bromine pentafluoride (space group Cmc2_1), at 4.5 GPa by HSE06+D3(BJ) -> wavenumber of the lowest-lying optical phonon at the Brillouin zone centre (negative if imaginary) -53.11 1/cm
Mo3SnS7Te (space group P3m1), +1% uniaxial strain along [1-100], other dimensions held by rVV10 -> wavenumber of the lowest-lying optical phonon at the Brillouin zone centre (negative if imaginary) 12.39 1/cm